crystal, case, functional, remark, result
a free-standing (101) film of 6 cation layers cut from polar orthorhombic (Pca21) Hf0.5Zr0.5O2, "polar axis c, Hf and Zr in alternate planes, bare", r2SCAN on r2SCAN+rVV10 geometries, not checked against measurements, energy of the parent bulk crystal relative to the bulk monoclinic (P21/c) phase 54.6 meV per cation; vacuum level of the positively polarized surface relative to the negatively polarized surface -0.90 eV
free-standing (110) slab of tetragonal (P42/nmc) HfO2 with 8 cation layers, "Miller indices referred to a 3.6 × 3.6 × 5.2 Å cell, clean surface", one-shot HSE06 on r2SCAN+rVV10 orbitals and geometries, not checked against measurements, energy of the parent bulk crystal relative to the bulk monoclinic (P21/c) phase 155.5 meV per cation
unsupported 8-cation-layer (011) slab cleaved from ferroelectric o-ZrO2 (Pca21), "polar axis along c, each face with 1 × (2 N substituted for 3 O) per 38 Å² surface cell", r2SCAN on r2SCAN+rVV10 geometries, not checked against measurements, energy of the parent bulk crystal relative to the bulk monoclinic (P21/c) phase 50.0 meV per cation